Simulation summary

Q: What does harmonic transition-state theory on RPBE//rev-vdW-DF2 give for the reaction IrO(EtCp)* → IrO* + (EtCp)* on Ir(211) (remark: an adsorbate's ring lies on the surface, and has nearly left its metal; no saddle, as the path falls straight to the products)?
A: The log10 of the forward rate constant in s⁻¹ (200 °C) is 10.8, the log10 of the forward rate constant in s⁻¹ (300 °C) is 11.1 and the log10 of the forward rate constant in s⁻¹ (400 °C) is 11.4.